First-principles data

r2SCAN meta-GGA run on tetragonal BaGeAs₂ (space group I4̄2d, #122), (100) facet finished: specific surface energy = 0.60 J/m²
r2SCAN meta-GGA run on trigonal Be₂MgN₂ (space group P3̄m1, #164), (0001) facet finished: specific surface energy = 1.46 J/m²
r2SCAN+rVV10 run on cubic Cd₃HgSe₄ (space group P4̄3m, #215), (211) facet finished: specific surface energy = 0.50 J/m²
r2SCAN meta-GGA run on orthorhombic W₄Ta₅B₂ (space group Cmmm, #65), (131) facet finished: specific surface energy = 3.36 J/m²